According to r2SCAN+U, the alpha-cobalt metavanadate (2 0 1̄) surface (terminated by O over V) has a γ_surf of 0.83 J m-2.

At the r²SCAN level, the Ge(TeO₃)₂ (0 1 1) surface in #14 (terminated by O over Te and O) shows an outward relaxation of surface O atoms relative to the slab center of -1.74 Å.

According to r²SCAN, a neutral F vacancy in rhombohedral yttrium oxyfluoride (charge state 0, unpaired electrons: 1) (remark: not checked against measurements) has an E_form vs. ½ F₂(g) of 6.78 eV.

According to r2SCAN with HSE06 band edges, a N-on-O substitution in smithsonite (zinc carbonate) in #167 has a zero-phonon line for electron capture in charge state 0 of 3.34 eV, a relaxation energy for electron capture in charge state 0 of 1.26 eV, an average vibrational quantum for electron capture by a centre of charge 0 of 102 meV, a lower bound to the Huang-Rhys S factor for electron capture at a centre in charge state 0 of 12.4, a classical CC-diagram barrier to nonradiative electron trapping by a defect of charge 0 of 0.86 eV and a free-to-bound emission peak (radiative electron capture, initial q = 0) of 2.08 eV.

According to HSE06, a pair made of a Ge-on-Ga substitution and a Ga vacancy in wurtzite gallium nitride in #186 has a binding energy of the complex (Ge_Ga• + V_Ga× → (Ge_Ga–V_Ga)•, positive means attraction) of 0.37 eV, a binding energy of the complex (Ge_Ga• + V_Ga′ → (Ge_Ga–V_Ga)×, positive means attraction) of 0.82 eV, a binding energy of the complex (Ge_Ga• + V_Ga′′ → (Ge_Ga–V_Ga)′, positive means attraction) of 1.18 eV and a binding energy of the complex (Ge_Ga• + V_Ga′′′ → (Ge_Ga–V_Ga)′′, positive means attraction) of 1.50 eV.

At the r²SCAN level, the (1 0 0) surface of gadolinium pyrosilicate (Gd₂Si₂O₇) in #62 (terminated by 2 O over Si, from the bulk band edges) shows a valence band maximum below the vacuum level of 8.16 eV.

At the r2SCAN with HSE06 band edges level, an O vacancy in columbite-type magnesium metavanadate (Wyckoff 8d, x = 0.08, y = 0.12, z = 0.6) (remark: further charges may be stable) shows a transition level ε(+2/+1) measured from the VBM of 2.57 eV and a transition level ε(+2/+1) measured down from the CBM of 0.99 eV.

At the r2SCAN with HSE06 band edges level, an O vacancy in kieserite (MgSO₄·H₂O) (on the 4e position, fractional coordinates 0, 0.88, 0.25) (remark: further charges may be stable) shows a transition level ε(+2/0) measured from the VBM of 2.32 eV and a transition level ε(+2/0) measured down from the CBM of 5.35 eV.

At the r²SCAN level, the Zr₅Si₂Te (1 1 0) surface in #140 (terminated by Zr₂Te₂ over 2 Zr) shows an E_vac − E_F of 3.16 eV.

At the r²SCAN level, the PtAlSi (1 1 1) surface in #216 (terminated by Si over Pt) shows an E_vac − E_F of 5.27 eV.

According to r²SCAN, a neutral Ta vacancy in TaNb₂O₆ in #136 (Ta-rich conditions) has an unrelaxed E_form of 8.50 eV and a total magnetic moment change ΔM of 0.3 μB.

At the r2SCAN+U level, CrTi₂O₅ in #2 shows a formation energy from the elements of -2.97 eV atom⁻¹.